{"compound": "zeta-Cu10Sn3", "space_group": "P63/m", "system": "point defect Sb_Sn, 1 out of 6", "method": "PBEsol", "electronic density of states near the Fermi level (within about 0.4 eV) [states/eV per atom]": 0.243}
{"compound": "V3Co", "space_group": "Pm-3n", "system": "Ir substituting for V, 1 in 24", "method": "r²SCAN+rVV10+SOC", "electronic density of states near the Fermi level (within about 0.4 eV) [states/eV per atom]": 1.008}
{"compound": "SrCa2Pd2", "space_group": "P4/mbm", "method": "HSE06", "electronic density of states near the Fermi level (within about 0.4 eV) [states/eV per atom]": 0.367}
{"compound": "Ti2Ni3Si4", "space_group": "Cmce", "method": "PBEsol", "electronic density of states near the Fermi level (within about 0.4 eV) [states/eV per atom]": 0.471, "arithmetic mean of the Voigt and Reuss shear moduli [GPa]": 82.31, "Hill-averaged Young's modulus [GPa]": 216.0, "ν_VRH": 0.312, "longitudinal wave velocity of the polycrystalline aggregate [km/s]": 7.239, "aggregate shear-wave velocity V_S [km/s]": 3.784}